Computed values

transfer of a N(CH$_{3}$)$_{2}$ ligand from adsorbed Mo((CH$_{3}$)$_{3}$CN)2(N(CH$_{3}$)$_{2}$)2 to the Mo(321) surface, giving Mo((CH$_{3}$)$_{3}$CN)2(N(CH$_{3}$)$_{2}$)* + N(CH$_{3}$)$_{2}$*, with 7.8 O atoms per nm² already adsorbed, 1.67 nm² cell by RPBE//rev-vdW-DF2 (remark: the layer rearranges into a higher form than its reference, and a lower one may exist; it may split as it lands; the reactant is unbound in this method, so this means little) -> activation barrier from the adsorbed reactant 0.54 eV
reaction 1/2 Co2(CO)8(g) + 4 N2O(g) → Co(s) + 4 CO2(g) + 4 N2(g) by rev-vdW-DF2 (remark: this method missed its lab check, putting depositions too far uphill) -> electronic reaction energy -10.66 eV, reaction free energy with each gas at 1 bar (200 °C) -12.98 eV, reaction free energy with each gas at 1 bar (300 °C) -13.43 eV, reaction free energy with each gas at 1 bar (400 °C) -13.89 eV
otherwise clean AlAs(001)-c(4×4)β, reaction H* → H(g) (desorption of a radical) at a surface As atom, a neighbouring As bears nothing, the dimer is the middle one of its block, 1.28 nm² cell by r2SCAN+rVV10 (remark: not checked against measurements; includes a rearrangement of the surface; the surface rearranged as it relaxed) -> desorption energy 1.77 eV
diamond cubic Si in Fd$\bar{3}$m, pair made of Au at a substitutional site and Sn at a substitutional site, charge 0, spin 1/2, about Cs symmetry, nucleus: Si with 4 Si at 2.36 Å, 3.82 Å from the atom with the most spin, mean of 2 alike by PBEsol on HSE06 geometries (remark: the isotropic part lacks core polarization) -> isotropic ²⁹Si hyperfine coupling a -20.2 MHz, axial ²⁹Si hyperfine coupling b (A∥ = a + 2b) -3.92 MHz
otherwise hydrogen-terminated Ge(110) surface, reaction I* + H* → HI(g) (recombinative desorption) at two top atoms that face each other across a trough (Ge-I and Ge-H), 1.36 nm² cell by HSE06-D3(BJ)//r2SCAN+rVV10 (remark: r2SCAN+rVV10 missed its lab check on barriers; no saddle was found) -> activation barrier 2.85 eV
bare amorphous Al2O3, etch step PF3(g) → F (on 1 Al) + PF2 (on 1 O) (PF3 breaking its P-F bond), 1.11 nm² cell by transition-state theory on HSE06-D3(BJ)//r2SCAN+rVV10 (remark: not checked against measurements; one patch of a glass that a learned potential made) -> log10 of the rate of crossing the barrier in s⁻¹ (from the gas at 1 Torr, per free site, 600 °C) 4.4, log10 of the rate constant of crossing the barrier in s⁻¹ (from the adsorbed state, 25 °C) 11.1, log10 of the rate constant of crossing the barrier in s⁻¹ (from the adsorbed state, 250 °C) 11.7, log10 of the rate constant of crossing the barrier in s⁻¹ (from the adsorbed state, 600 °C) 12.1
solid Fe(C16H22Si2) (C16H22Si2 has SMILES C=C([Si](C)(C)[c-]1cccc1)[Si](C)(C)[c-]1cccc1), molecular crystal, space group P21/c, 4 formula units per primitive cell by rev-vdW-DF2 -> density 1.398 g/cm³, lattice constant along the unique axis 12.983 Å
cubic BAs, pair made of an As-on-B antisite defect and an interstitial H atom, charge -1 by DFT (r2SCAN) (remark: such values missed their lab check, which had only other elements; one k-point can split like atoms by about 0.3 eV) -> initial-state B 1s binding-energy shift from the perfect crystal (mean over 2 atoms 2.6 Å from the defect's centre) -0.25 eV, initial-state B 1s binding-energy shift from the perfect crystal (one atom 2.7 Å from the defect's centre) -0.21 eV, initial-state B 1s binding-energy shift from the perfect crystal (mean over 2 atoms 3.6 Å from the defect's centre) -0.24 eV, initial-state B 1s binding-energy shift from the perfect crystal (mean over 2 atoms 3.7 Å from the defect's centre) -0.25 eV, initial-state B 1s binding-energy shift from the perfect crystal (mean over 2 atoms 5.9 Å from the defect's centre) -0.35 eV